Calculated properties

We ran r2SCAN+rVV10//rev-vdW-DF2 on an adlayer of NH2 on Ru(0001) (1.02 nm² cell) (remark: the surface itself rearranges; at best metastable in rev-vdW-DF2; lies above a mixture of thinner and denser layers in rev-vdW-DF2) and found that its mean formation energy per adsorbate at 14.7 per nm², against NH₃(g) and H₂(g) is 0.14 eV.
When atomic chlorine overlayer on the molybdenum (321) surface (1.11 nm² cell) is calculated with r2SCAN+rVV10//rev-vdW-DF2, the E_form per adsorbate (mean, 12.6 nm⁻², Cl₂(g) reference) is -2.58 eV and the E_form per adsorbate (mean, 13.5 nm⁻², Cl₂(g) reference) is -2.44 eV.